r2SCAN+rVV10 predicts that a neutral Co-on-Al antisite in intermetallic MnCo2Al in P4/mmm (supercell size: 32 atoms, reference: pure elements) (remark: doubtful: it includes the strain energy of another functional's geometry) has a formation energy E_f of 0.9 eV. SevenNet-l3i5 (machine-learned potential) predicts that intermetallic Mg3Y3RhPd2 in P-62m has a C44 of 27.22 GPa, an isotropic Poisson ratio (VRH) of 0.386, a longitudinal sound velocity v_l (polycrystalline) of 4.164 km s⁻¹, a S-wave velocity of the polycrystalline material of 1.796 km s⁻¹ and a Debye temperature Θ_D from the average sound velocity of 216.6 K.